crystal; space group; method; result
LaIrIn2; Cmcm, #63; r2SCAN; "mean Bader basin volume (La) 22.6 Å³; mean Bader basin volume (Ir) 25.9 Å³; mean Bader basin volume (In) 22.5 Å³"
Li2MgTeSe4; Imma, #74; r2SCAN; "mean Bader basin volume (Li) 4.0 Å³; mean Bader basin volume (Mg) 6.2 Å³; mean Bader basin volume (Te) 21.4 Å³; mean Bader basin volume (Se) 34.3 Å³"
Fe5Al2SiB2; Pm, #6; r2SCAN; "mean Bader basin volume (Fe) 12.3 Å³; mean Bader basin volume (Al) 5.3 Å³; mean Bader basin volume (Si) 11.3 Å³; mean Bader basin volume (B) 8.9 Å³"
AgHgI3; C2/m, #12; r2SCAN+rVV10; "mean Bader basin volume (Ag) 23.7 Å³; mean Bader basin volume (Hg) 28.0 Å³; mean Bader basin volume (I) 44.0 Å³"
Ag2Hg2Te3O12; P21/c, #14; r2SCAN; "mean Bader basin volume (Ag) 19.2 Å³; mean Bader basin volume (Hg) 20.7 Å³; mean Bader basin volume (Te) 8.7 Å³; mean Bader basin volume (O) 13.2 Å³"
Hf3Au; Pm-3n, #223; r2SCAN; "mean Bader basin volume (Hf) 17.4 Å³; mean Bader basin volume (Au) 28.2 Å³"
BaSc2Se4; Cmcm, #63; r2SCAN+rVV10; "mean Bader basin volume (Ba) 25.6 Å³; mean Bader basin volume (Sc) 11.0 Å³; mean Bader basin volume (Se) 32.9 Å³"
C12H12Dy2N2O16; P-1, #2; r2SCAN+rVV10; "mean Bader basin volume (N) 10.5 Å³; mean Bader basin volume (H) 4.6 Å³; mean Bader basin volume (Dy) 12.9 Å³; mean Bader basin volume (C) 5.9 Å³; mean Bader basin volume (O) 15.8 Å³"
Fe2As3Te; Pm, #6; r2SCAN; "mean Bader basin volume (Fe) 11.2 Å³; mean Bader basin volume (As) 18.9 Å³; mean Bader basin volume (Te) 22.6 Å³"
LiInSnCl4; P21/m; r2SCAN+rVV10; "mean Bader basin volume (Li) 3.5 Å³; mean Bader basin volume (In) 30.7 Å³; mean Bader basin volume (Sn) 25.9 Å³; mean Bader basin volume (Cl) 33.0 Å³"
La6Ge2SeS3; C2/m; r2SCAN+rVV10; "mean Bader basin volume (La) 23.3 Å³; mean Bader basin volume (Ge) 35.2 Å³; mean Bader basin volume (Se) 32.9 Å³; mean Bader basin volume (S) 29.8 Å³"
C7H9NO3; P21/c, #14; r2SCAN+rVV10; "mean Bader basin volume (C) 10.0 Å³; mean Bader basin volume (H) 4.4 Å³; mean Bader basin volume (O) 16.2 Å³; mean Bader basin volume (N) 15.6 Å³"
Ca2AgGe; P4/mmm, #123; r2SCAN; "mean Bader basin volume (Ca) 14.6 Å³; mean Bader basin volume (Ag) 33.2 Å³; mean Bader basin volume (Ge) 34.4 Å³"
CaAc2PtO6; P21/c, #14; r2SCAN; "mean Bader basin volume (Ca) 10.5 Å³; mean Bader basin volume (Pt) 12.2 Å³; mean Bader basin volume (Ac) 21.3 Å³; mean Bader basin volume (O) 13.1 Å³"
Y2MgIr2; Immm; r2SCAN; "mean Bader basin volume (Y) 15.7 Å³; mean Bader basin volume (Mg) 6.8 Å³; mean Bader basin volume (Ir) 33.1 Å³"
CuAu14Ga; Amm2, #38; r2SCAN; "mean Bader basin volume (Cu) 11.8 Å³; mean Bader basin volume (Au) 17.8 Å³; mean Bader basin volume (Ga) 12.7 Å³"
PdPt9Zn2; P4/mmm, #123; r2SCAN; "mean Bader basin volume (Pd) 13.5 Å³; mean Bader basin volume (Pt) 16.2 Å³; mean Bader basin volume (Zn) 9.7 Å³"
Cs2Ce2CrSe6; C2/m, #12; r2SCAN+rVV10; "mean Bader basin volume (Cs) 38.4 Å³; mean Bader basin volume (Ce) 20.2 Å³; mean Bader basin volume (Cr) 11.4 Å³; mean Bader basin volume (Se) 36.6 Å³"
VCoRuRh; Pmmm, #47; r2SCAN; "mean Bader basin volume (V) 9.0 Å³; mean Bader basin volume (Co) 11.0 Å³; mean Bader basin volume (Ru) 15.3 Å³; mean Bader basin volume (Rh) 15.4 Å³"
Ni2NbSb; P63/mmc; r2SCAN; "mean Bader basin volume (Ni) 12.8 Å³; mean Bader basin volume (Nb) 14.3 Å³; mean Bader basin volume (Sb) 19.8 Å³"
Tb3Co2Ge3; Cmcm, #63; r2SCAN; "mean Bader basin volume (Tb) 17.6 Å³; mean Bader basin volume (Co) 16.3 Å³; mean Bader basin volume (Ge) 22.7 Å³"
C3N; Cmmm, #65; r2SCAN+rVV10; "mean Bader basin volume (C) 9.6 Å³; mean Bader basin volume (N) 18.1 Å³"
Mn3(P2O7)2; P-1, #2; r2SCAN+U; "mean Bader basin volume (Mn) 10.3 Å³; mean Bader basin volume (P) 2.8 Å³; mean Bader basin volume (O) 15.6 Å³"
Mg4Rh5Ge; P4/mmm, #123; r2SCAN; "mean Bader basin volume (Mg) 5.1 Å³; mean Bader basin volume (Rh) 22.4 Å³; mean Bader basin volume (Ge) 12.4 Å³"
Ba5Cu2; C2/c, #15; r2SCAN; "mean Bader basin volume (Ba) 44.7 Å³; mean Bader basin volume (Cu) 45.7 Å³"
La3In4; Immm, #71; r2SCAN; "mean Bader basin volume (La) 27.9 Å³; mean Bader basin volume (In) 34.9 Å³"
HgCd3Se4; Pmn21; r2SCAN+rVV10; "mean Bader basin volume (Hg) 27.1 Å³; mean Bader basin volume (Cd) 22.2 Å³; mean Bader basin volume (Se) 33.7 Å³"
ScHfZr4Si4; P4/m, #83; r2SCAN; "mean Bader basin volume (Sc) 12.4 Å³; mean Bader basin volume (Hf) 17.9 Å³; mean Bader basin volume (Zr) 16.4 Å³; mean Bader basin volume (Si) 22.6 Å³"
CrZr3Se8; R-3m; r2SCAN+rVV10; "mean Bader basin volume (Cr) 10.8 Å³; mean Bader basin volume (Zr) 13.1 Å³; mean Bader basin volume (Se) 31.1 Å³"
Ba6AgI5; C2/m, #12; r2SCAN+rVV10; "mean Bader basin volume (Ag) 53.8 Å³; mean Bader basin volume (Ba) 32.2 Å³; mean Bader basin volume (I) 51.5 Å³"
La3RuSn; P-1, #2; r2SCAN; "mean Bader basin volume (La) 27.1 Å³; mean Bader basin volume (Ru) 25.6 Å³; mean Bader basin volume (Sn) 41.0 Å³"
C17H15N3; P-1, #2; r2SCAN+rVV10; "mean Bader basin volume (C) 9.3 Å³; mean Bader basin volume (H) 6.6 Å³; mean Bader basin volume (N) 16.7 Å³"